At the hybrid DFT (HSE06) level, SrY3In2 in Pmc21 shows a calculated band gap of 0.00 eV.
According to DFT (r2SCAN), the (101) surface of tetragonal Co5Si in P4/mmm (film 9.9 angstroms in thickness) has a calculated band gap of 0.00 eV.